DFT results

Al2TaSi (space group I4/mmm, #139) by r2SCAN => density 7.25 g/cm³, cohesive energy 5.18 eV/atom, states at Fermi level 0.342 per eV per atom